DFT results

crystal & symmetry & case & functional & remark & result \\
\hline
the gas-phase protolysis Si(CH3)(OH)3 + H2O → Si(OH)4 + CH4 & - & - & ωB97X-D3(BJ) & - & d(Si–O) of the new bond in the first product 1.64 Å; Mayer's bond order for the new silicon-oxygen bond in the first-listed product 1.25; Hirshfeld stockholder charge on the first product's silicon atom 0.57 e; r(H–C) for the bond formed in the second product 1.10 Å; Mayer's bond order for the new hydrogen-carbon bond in the second-listed product 1.00 \\
(0001) surface of β-Si$_3$N$_4$ terminated by NH$_2$ (6.0 nm⁻²) and NH (6.0 nm⁻²) & - & etch step (*N)ZrF3 + HF(g) + H2O(g) → *NH + H2O(g) + ZrF4(g) (HF breaking the last Zr-N back bond, with H2O as the proton's relay; once the site has reacted with 2 HF; Zr in place of the reacting Si atom; the site also has a dative bond to *NH2), 1.50 nm² slab model & rev-vdW-DF2//r2SCAN+rVV10 & r2SCAN+rVV10 missed its lab check on barriers; a higher saddle may lie on the way & activation energy E$_a$ with respect to the adsorbed reactant state 1.02 eV; transition-state energy minus the sum of the isolated reactant energies -0.45 eV; energy barrier for the back reaction from the adsorbed product complex 1.54 eV; overall barrier height (greatest energy of any state above any preceding one, desorption steps included) 2.16 eV \\
amorphous In-Ga-Zn oxide (In:Ga:Zn = 2:3:1) & - & O atom (neighbours Ga at 1.89 Å (which has 4 O), Zn at 2.02 Å (4 O), Zn at 2.04 Å (4 O), In at 2.13 Å (5 O); 2.64 Å from the defect) at an O vacancy (charge +2; the missing O was bonded to 2 In and 2 Ga; nearest metals Ga at 2.2 Å, In at 2.4 Å, In at 2.5 Å, Ga at 3.0 Å and Ga at 3.3 Å), 1 eV broadening, energy scale calibrated to ZnO's measured peak & r2SCAN with a full core hole & not checked against measurements; a learned potential made the glass & oxygen K-edge photoabsorption cross section at peak 1 of 2 1.31 Mb; O K-edge XANES peak height (absolute cross section, 2nd of 2 peaks) 0.38 Mb \\
amorphous In-Zn-O with In:Zn = 1:1 & - & O atom (bonded to 2 In and 2 Zn; 3.40 Å from the defect) at interstitial H (charge -1; as a hydroxyl; nearest metals In at 2.2 Å, Zn at 2.3 Å, Zn at 2.3 Å, Zn at 2.5 Å and Zn at 2.8 Å) & LAK on r2SCAN geometries & such values missed their lab check; a learned potential made the glass; it may ionize in a larger cell; metals trap two of the electrons, and in HSE06 such forms are almost never as stable as charge +1 & electric quadrupole coupling constant C_Q of the O-17 nucleus 4.13 MHz \\
germanium and tin co-doped ZrO$_2$, antipolar orthorhombic phase (Pbca), at 3.12% and 3.12% of cation sites, respectively & - & fully relaxed, single Zr$_{30}$GeSnO$_{64}$ SQS & r2SCAN+rVV10 & - & mean Bader charge on Ge atoms 2.48 e; mean Bader charge on Zr atoms 2.69 e; mean Bader charge on Sn atoms 2.60 e; mean Bader charge on O atoms -1.34 e \\
monolayer GeTe (SnS type) & - & diagonal polar variant, own equilibrium lattice constants & r2SCAN+rVV10 & not checked against measurements; the gap closes, so it's sensitive to the k-mesh & energy relative to the polar phase 23.53 meV per 4-atom cell \\
interfacial Ge dangling bond (Si₂Ge back-bonds) at SiO$_2$ on unstrained Si$_{0.5}$Ge$_{0.5}$(001) & - & 0.5 Å into the Si0.5Ge0.5 from interface 2, total charge +1, reaction: Ge-H + H in a bond of the channel → bare Ge + H2 & HSE06 + transition-state theory with a kT/h prefactor & one path at one site in one model; this method missed its lab check & common logarithm of the zero-point-corrected back-reaction rate in s⁻¹ at 125 °C 2.6; common logarithm of the zero-point-corrected back-reaction rate in s⁻¹ at 400 °C 7.0 \\
wurtzite AlN & P63mc & B on Al's site next to C on N's site, charge +2, spin 1/2, about Cs symmetry, nucleus: Al with 4 N at 1.86 to 2.02 Å, 3.13 Å from the atom with the most spin, mean of 2 alike & PBEsol on HSE06 geometries & the isotropic part lacks core polarization & ²⁷Al isotropic hyperfine coupling constant 36.4 MHz; axial part b of the aluminum-27 hyperfine interaction (A∥ = A$_{iso}$ + 2b) 3.55 MHz \\
zincite (ZnO) & - & N$_{O}$–V$_{Zn}$ complex, charge state -2, Cs symmetry & PBEsol at r2SCAN's lattice & - & average N–Zn bond length over 3 bonds to the defect N 1.889 Å \\
InGaZnO$_4$ (amorphous, low density, 5.24 g/cm³) & - & O atom (bonded to 1 In and 2 Ga; 3.25 Å from the defect) at an O vacancy with one H 3.9 Å away (charge -1; as H on metal; the missing O was bonded to 2 In and 1 Ga; the metals nearest to the vacant site are In at 1.6 Å, In at 2.0 Å, In at 2.9 Å, In at 3.5 Å and Ga at 3.5 Å) & r2SCAN & such values missed their lab check; a learned potential made the glass; metals trap two of the electrons, and in HSE06 such forms are almost never as stable as charge +1 & electric quadrupole coupling constant C_Q of the O-17 nucleus 5.31 MHz; quadrupole asymmetry parameter η 0.19 \\
Al(N(CH$_3$)$_2$)2Cl/Ni$_2$Al$_3$(10-11) (Al-terminated) & - & - & rev-vdW-DF2 & - & ZPE change on adsorption 0.05 eV; work function change upon adsorption at one adsorbate per 1.21 nm² 0.04 eV; highest unscaled harmonic adsorbate frequency ω$_{max}$ 3015 cm⁻¹ \\
intermediate of the gas-phase ligand exchange Hf(N(CH3)2)4 + AlH(CH3)2 → HfH(N(CH3)2)3 + Al(N(CH3)2)(CH3)2 & - & in the singlet state, with the new bonds and those yet to be cleaved & ωB97X-D3(BJ) & - & r_Al–N (bond formed during the reaction) 1.94 Å; Mayer bond index of the Al-N bond that the reaction creates 0.57 \\
Mg diffusion along the coincidence interface of Al(111) with Ti-terminated TiN(111) & - & matched at 13:12 surface cells, rotated by 16.1°, TiN strained by -1.7% and -1.7% & RPBE & the same calculation in r2SCAN missed its lab check; an idealized interface & segregation energy referenced to the solute's lowest-energy site in bulk Al (negative values favor segregation) -0.15 eV \\
Si3Ge (P-4m2) with Pb on 1.04% of the Si sites (3.8×10²⁰ cm⁻³) & - & ordered alloy, periodic array of neutral dopants, site beside 2 Si and 2 Ge, at the undoped r2SCAN lattice, site symmetry mm2, no spin-orbit coupling & r2SCAN & not checked against measurements; another form is close in energy, and other methods may prefer it & ΔE$_V$ on doping (host-core aligned) 0.037 eV; unfolded spectral weight of the valence band maximum 96 %; projection of the VBM state onto Pb 2.8 %; CBM energy of the doped crystal relative to the pristine CBM, after alignment at the host cores 0.003 eV; Bloch character retained by the conduction band edge 99 %; Pb-projected weight of the conduction-band edge 0.5 % \\
wurtzite GaN & - & Zn$_{Ga}$–V$_{Ga}$ complex, M$_{tot}$ = 0 μ_B at q = 0, M$_{tot}$ = 1 μ_B at q = -1, metastable state at q = -1 & r2SCAN & the same atoms are lower as another defect; a lower electronic state was found; such energies were too low in their lab check & vertical photoluminescence energy for electron capture at charge 0 0.07 eV; vertical photoionisation energy for electron release from charge state -1 1.73 eV; vertical emission energy for radiative capture of a hole by the defect in charge state -1 0.64 eV; E$_{abs}$ for hole photoemission to the valence band from q = 0 (vertical) 2.30 eV \\
an O vacancy holding one H in amorphous In-Hf oxide (In:Hf = 5:1) & - & - & HSE06 & a learned potential made the glass; not checked against measurements & standard deviation of the per-H reaction energy for H uptake by the vacancy from H$_2$ gas across sites, charge state 0 when empty, +1 when filled, E$_F$ at the conduction band minimum 0.39 eV; standard deviation of the per-H reaction energy for H uptake by the vacancy from H$_2$ gas across sites, charge state +2 when empty, +1 when filled, E$_F$ at the conduction band minimum 0.58 eV \\
t-HfO$_2$ (101) slab in vacuum (P42/nmc, 6 cation layers) & - & indices based on a 3.6 × 3.6 × 5.2 Å cell, 2 H$_2$O uptake on each face, 2 Gd on the Hf sublattice with 1 O vacancy per 45 Å² cell, dopants in the innermost layers & one-shot HSE06 on r2SCAN+rVV10 orbitals and geometries & not checked against measurements; the doped film is only metastable; sensitive to the arrangement of H; the k-mesh can miss a band edge; 4f levels left out & IP (face with the higher vacuum level prior to doping) 7.72 eV; IE at the face with the lower vacuum level in the undoped film 6.80 eV; EA, face with the higher undoped vacuum level 2.55 eV; electron affinity on the side that had the lower vacuum level in the undoped film 1.64 eV; computed electronic band gap (counting any surface states) 5.17 eV \\
interstitial H in amorphous In-Sc oxide (In:Sc = 5:1) & - & Fermi level at the conduction band minimum, against ½H2 & HSE06 & a learned potential made the glass; not checked against measurements & site-to-site standard deviation of the formation energy in charge state +1 0.11 eV; intersite standard deviation of the energy of formation at charge -1 (hydride centres only at charge -1) 0.34 eV \\
MoS2 & P63/mmc & 2H polytype, in tension along [10-10], other stresses relaxed & r2SCAN+rVV10 & - & transverse strain ε$_⊥$ orthogonal to [-12-10] and the load under an applied tensile strain of 15% -2.3 %; transverse strain ε$_⊥$ orthogonal to [-12-10] and the load under an applied tensile strain of 17.5% -2.7 %; transverse strain ε$_⊥$ orthogonal to [-12-10] and the load under an applied tensile strain of 20% -3.0 %; transverse strain ε$_⊥$ orthogonal to [-12-10] and the load under an applied tensile strain of 22.5% -3.4 %; transverse strain ε$_⊥$ orthogonal to [-12-10] and the load under an applied tensile strain of 25% -3.7 %; transverse strain ε$_⊥$ orthogonal to [-12-10] and the load under an applied tensile strain of 27.5% -4.0 % \\
layered hexagonal phase of GaN containing calcium at 16.7% and tin at 16.7% of the cation sites, constrained to stay flat & - & fully relaxed, single Ga$_{32}$Ca$_8$Sn$_8$N$_{48}$ SQS & r2SCAN+rVV10 & - & mean Bader charge on Ga atoms 1.65 e; mean Bader charge on Ca atoms 1.44 e; mean Bader charge on Sn atoms 2.08 e; mean Bader charge on N atoms -1.69 e \\
the reaction Ir(EtCp)(chd)* → Ir(chd)* + (EtCp)* on Ir(111) precovered with 5.6 CO per nm² & - & 1.61 nm² cell, chd: 1,3-cyclohexadiene & harmonic transition-state theory on RPBE//rev-vdW-DF2 & DFT didn't follow the whole path; the saddle is mainly another motion than the bond's breaking; may be too fast, as any rise to the separated fragments isn't counted; the reactant is unbound in this method, so this means little & 200 °C forward rate constant, log10(k/s⁻¹) -9.2; 300 °C forward rate constant, log10(k/s⁻¹) -5.7; 400 °C forward rate constant, log10(k/s⁻¹) -3.3 \\
wz-GaN:Zn,Sn with 12.5% Zn and 12.5% Sn as percentages of all cation sites & - & zero stress, single Ga$_{36}$Zn$_6$Sn$_6$N$_{48}$ SQS, lowest-energy unconstrained switching path found, 48 f.u. reversed & HSE06 on r2SCAN+rVV10 geometries & not checked against measurements & transition-state energy for polarization switching, relative to the initial polar state 98.6 meV per formula unit \\
MoP & P-6m2 & O trapped at a vacancy of P, O next to 3 Mo & r2SCAN & - & minimum O-Mo distance 2.08 Å; off-center displacement of O from the vacancy at the nearest ideal P site 0.56 Å \\
[Zr(C$_6$H$_6$NO$_6$)(OH)(H$_2$O)$_3$] in water & - & dodecahedral, singlet, ligand bound by 1 amine N and 3 carboxyl O; ligand, in any protonation state: nitrilotriacetate & ωB97M-V/SMD//B3LYP-D4 with 12 explicit outer waters & - & total intrinsic atomic orbital (IAO) charge on the outer waters 0.11 e \\